| Formula | Space group | Case | Theory | Remark | Result |
|---|---|---|---|---|---|
| adsorbed SiCl3I on the Mo–Si-terminated t-MoSi2(110) surface (t = tetragonal) | - | - | RPBE//rev-vdW-DF2 | the same calculation in rev-vdW-DF2 missed its lab check | adsorption energy ΔE_ads (exothermic negative) -0.76 eV; formation energy (gas-phase reference states: HCl, SiH4, HI, H2) -3.37 eV |
| rhombohedral Sb2Te3 | R-3m | interstitial Co | DD-RSH-CAM | this charge state isn't settled | nearest-neighbour Co–Te distance, charge state +2 2.60 Å |
| amorphous Ga-Zn oxide (Ga:Zn = 1:2) | - | O atom (bonded to 1 Ga and 3 Zn; 3.07 Å from the defect) at an O vacancy (charge +2; the missing O was bonded to 1 Ga and 2 Zn; nearest metals Zn at 2.1 Å, Zn at 2.1 Å, Ga at 2.5 Å, Zn at 2.9 Å and Zn at 3.3 Å) | HSE06 on r²SCAN geometries | such values missed their lab check; a learned potential made the glass; includes a lasting rearrangement of the glass | ¹⁷O quadrupolar coupling constant C_Q -2.90 MHz |
| O_i point defect near the interface of a-HfO2 on a-Al2O3 | - | 3.2 Å into the amorphous HfO2 from interface 2, bonded to 1 Al + 1 Hf + 1 O at charge +2, bonded to 1 Al + 2 Hf at charge -2, Fermi level at the VBM of amorphous HfO2, against O2 molecules | HSE06 hybrid DFT | one site in one model; not checked against measurements | defect formation energy in charge state +1 -0.44 eV; defect formation energy in charge state 0 0.80 eV; defect formation energy in charge state -1 3.18 eV |
| pristine Ru(0001) | - | band of the C-O stretch of CO bonded to Ni (one mode per cell) at the reacting site after the step Ni(CO)4 → Ni(CO)3* + CO*, computational cell 1.0 nm² in area | rev-vdW-DF2 | the product may have lower forms | mean bond distance of the stretching bonds 1.150 Å |
| h-BN | No. 194 | beryllium-for-boron substitution adjacent to a nitrogen vacancy, at the measured lattice, charge 0, atom: Be with 2 N at 1.56 Å, part of the defect | HSE06 ΔSCF on r²SCAN geometries | such values missed their lab check, which had only other elements | ΔEB(Be 1s) relative to Be_B (q = -1) 2.91 eV |
| GaN(0001) (0.75 ML NH2 + 0.25 ML NH3, occupying all Ga top sites) | - | etch step *Ga + *NH2 + HCl(g) + H2O(g) → *Ga-Cl + H2O(g) + NH3(g) (HCl turning NH2 into NH3, with H2O as the proton's relay), periodic surface cell, 1.05 nm² in area | rev-vdW-DF2//r²SCAN+rVV10 | not checked against measurements; the polar slab has an unscreened field; the saddle may be that of another motion | activation barrier from an intermediate 0.97 eV; ETS relative to the separated reactants -0.40 eV; Ea,rev (from the adsorbed products) 1.33 eV |
| uncoated beta-Mo2N(001) | - | ordered monolayer of the thiol C4H10S (R-SH → RS* + ½ H2, R = butyl), surface density 3.69 molecules per nm², 2 in each cell | rev-vdW-DF2 | this kind of calculation missed its lab check; r2SCAN+rVV10's magnetism here may be an artefact | ML thickness (top atom of uncoated substrate to top atom of film, leaving out H) 4.7 Å |
| Ti3SiC2 | P63/mmc | V migration by the vacancy mechanism, on Si's site, paired with a vacancy of Si | RPBE on r²SCAN geometries | - | V magnetic moment in the lowest-energy configuration 0 Bohr magnetons |
| m-ZrO2(-111) fluorinated to 18.0 F per nm² | - | reaction Zr* + 4 F* + 2 N2H4(g) → Zr vacancy + ZrF4(N2H4)2(g) at a top Zr atom (originally bonded to 6 F; already out on the surface, 6.4 Å from its lattice site), reconstructed surface, 1.33 nm² cell | RPBE//r²SCAN+rVV10 | not checked against measurements; the surface has many rebuilt forms, and lower ones may exist; the surface is metastable, as it has a lower form | overall reaction energy per removed atom -0.32 eV |
| MgZnO2 | Pmc21 | Pt on Mg's site, an ordered alloy | DD-RSH-CAM | - | nearest-neighbour Pt–O distance, charge state 0 2.15 Å; off-center displacement of Pt (charge state 0) 0.20 Å; nearest-neighbour Pt–O distance, charge state -1 2.02 Å; off-center displacement of Pt (charge state -1) 0.72 Å; nearest-neighbour Pt–O distance, charge state -2 2.01 Å; off-center displacement of Pt (charge state -2) 0.98 Å |
| rhombohedral YOF | - | chromium interstitial | DD-RSH-CAM | a lower state may be missing; less sure for a partly filled d or f shell; a charge may not be stable; the host's gap may be too wide; this method missed its lab check | trap level Et − Ev (+1/0) 7.17 eV; trap depth Ec − Et (+1/0) 1.35 eV |
| Si diffusion along the coincidence interface of Cu(111) with β-Si3N4(0001) | - | 9:1 heterointerface supercell, azimuthal angle 0°, misfit strain of -0.3% and -0.3% accommodated in Si3N4 | RPBE | the same calculation in r2SCAN missed its lab check; an idealized interface | sum of migration energy along [-101] and any defect formation energy 1.67 eV; sum of migration energy along [1-21] and any defect formation energy 1.67 eV |
| layered hexagonal (held flat) AlN with Ga on 4.17% of the cation sites and Gd on 4.17% of the cation sites | - | stress-free, one quasi-random Al44Ga2Gd2N48 cell | HSE06 on r²SCAN+rVV10 geometries | not checked against measurements; 4f levels left out | valence band top measured from that of the wurtzite phase, using anion alignment 1.13 eV; shift of the conduction band minimum from its wurtzite-phase value, referenced to the anions 0.17 eV |
| gas-phase dissociative electron attachment e⁻ + SbMe2(NEt2) → SbMe2 + NEt2⁻ | - | - | CCSD(T)//ωB97X-D3(BJ) | not checked against measurements | 0 K thermochemical threshold energy 1.53 eV |
| indium substituting for aluminum near the interface of amorphous Al2O3 on amorphous InGaZn4O7 | - | 5.1 Å into the amorphous Al2O3 from interface 2, at a site bonded to 5 O, Fermi level at the VBM of amorphous InGaZn4O7, against tetragonal In and fcc Al | HSE06 hybrid DFT | one site in one model; a hybrid's energy for a metal is a doubtful reference; not checked against measurements | defect formation energy in charge state 0 4.23 eV |